Simulation summary

| Crystal | Case | Theory | Remark | ΔH$_r$ at 298 K [eV] |
|---|---|---|---|---|
| reaction 2 Ru(acac)2(CO)2(g) + 8 H2(g) + 3 SiH4(g) → Ru2Si3(s) + 10 C2H4(g) + 4 CO(g) + 8 H2O(g) | acac: acetylacetonate | ωB97M-V with measured sublimation enthalpies and rev-vdW-DF2's formation energy of the solid | this method missed its lab check | -0.58 |
| Mo(C$_6$H$_6$)$_2$(g) + 2 SiH$_2$I$_2$(g) → MoSi$_2$(s) + 2 C$_6$H$_6$(g) + 4 HI(g) | - | ωB97M(2) with measured sublimation enthalpies and rev-vdW-DF2's formation energy of the solid | the same calculation in ωB97M-V missed its lab check | -0.46 |
| reaction 1/2 [CoCl2]2(g) + 3 SiH4(g) → CoSi2(s) + SiCl2(g) + 6 H2(g) | - | ωB97M-V with measured sublimation enthalpies and rev-vdW-DF2's formation energy of the solid | this method missed its lab check | -2.12 |
| reaction 2 Ni(tmeda)Cl2(g) + 4/3 SiH2I2(g) → Ni2Si(s) + 2 tmeda(g) + 1/3 SiCl4(g) + 4/3 I2(g) + 8/3 HCl(g) | tmeda: tetramethylethylenediamine | ωB97M-V with measured sublimation enthalpies and rev-vdW-DF2's formation energy of the solid | this method missed its lab check | 1.41 |
| the reaction Ru(cod)(CO)3(g) + 2 HCHO(g) → Ru(s) + 4 C2H2(g) + 5 CO(g) + 4 H2(g) | cod: 1,5-cyclooctadiene | ωB97M(2) with measured sublimation enthalpies | the same calculation in ωB97M-V missed its lab check | 10.69 |
| reaction 3 Ir(EtCp)(cod)(g) + 5/3 Si3H8(g) → Ir3Si5(s) + 3 cyclo[C(CHCH3)CHCHCHCH](g) + 3 CHCCCH(g) + 6 C2H2(g) + 103/6 H2(g) | cod: 1,5-cyclooctadiene | CCSD(T) with measured sublimation enthalpies and rev-vdW-DF2's formation energy of the solid | - | 23.64 |
| reaction MoH2(EtCp)2(g) + 14 O2(g) → Mo(s) + 14 CO2(g) + 10 H2(g) | - | CCSD(T) with measured sublimation enthalpies | - | -58.94 |
| reaction Ir(Me-amd)(CO)2(g) + 1/2 O3(g) → Ir(s) + CH3NC(CH3)NCH2(g) + 2 CO(g) + 1/2 O2(g) + 1/2 H2O(g) | Me-amd: N,N'-dimethylacetamidinate | ωB97M-V with measured sublimation enthalpies | this method missed its lab check | -0.49 |